Ni₃Mg₄ (space group No. 12), -3% biaxial strain in the (001) plane by LDA -> density of states within about 0.2 eV of the Fermi level 0.599 states/eV per atom
Ga₂Sb₃N₄As (space group No. 44) by r2SCAN (remark: doubtful) -> density of states within about 0.2 eV of the Fermi level 0.234 states/eV per atom